PET-OMat-S+D3(BJ) (machine-learned potential) predicts that CdLi2GeSe2Te2 in Fmm2 (+1% equibiaxial strain in (010)) has a minimum optical phonon frequency ω_min at the Γ point (imaginary modes negative) of 37.67 cm^-1.
PBEsol gives Mg4ZnO5 in I4/mmm an incompressibility of 166 GPa.
r2SCAN gives Sc2BaS2Se2 in Cccm a calculated band gap of 2.62 eV.
SCAN+rVV10 gives Pb4SnS3Se2 in Imm2 a calculated lowest direct bandgap of 0.360 eV.
r2SCAN predicts that SnMgF6 in Fm-3m has a calculated lowest direct bandgap of 6.039 eV.
HSE06 gives Zn5STe4 in R3m (+2.25% shear strain between [11-20] and [0001]) a calculated lowest direct bandgap of 1.460 eV, a strain-induced change in total energy of 0.955 meV/atom and a shearing stress of 0.501 GPa.
MACE-MPA-0 (machine-learned potential) predicts that TaScSr2O6 in I4/m has a minimum optical phonon frequency ω_min at the Γ point (imaginary modes negative) of -58.12 cm^-1.
r2SCAN predicts that CsAcSe2 in P63/mmc has a cell volume per atom of 38.9 A^3/atom.
r2SCAN gives ordered MgS0.4Te0.6 in I-4m2 (applied [110]–[001] shear of +3.6%) a strain-induced change in total energy of 2.479 meV/atom and a shearing stress of 0.769 GPa.
PBEsol gives MoZnN2 in P63/mmc (+0.75% equibiaxial strain in (10-10)) a cell volume per atom of 9.7 A^3/atom.
CHGNet 0.3.0 (machine-learned potential) gives Sc6NiRu2Ir3 in C2/m (+2% uniaxial strain along [010]) a cell volume per atom of 16.7 A^3/atom.
PET-OMat-S (machine-learned potential) predicts that ZnCuNiLa in R3m has an E_f of -0.31 eV atom⁻¹.
r2SCAN gives Pb6CdSe7 in I4/mmm (+1% biaxial strain in the (110) plane, other dimensions held) a strain-induced change in total energy of 2.201 meV/atom and a half-trace of the in-plane stress tensor (compression negative) of 1.176 GPa.
r2SCAN predicts that L10 CoPt in P4/mmm (remark: without LO-TO splitting) has a top zone-centre optical mode of 208 cm^-1.
rev-vdW-DF2 gives InTl2ScCl6 in R3 ([1-100] axis strained uniaxially by +1.5%) a calculated lowest direct bandgap of 2.652 eV.
PBEsol gives Sc3PdC in I4/mcm an E_f of -0.63 eV atom⁻¹.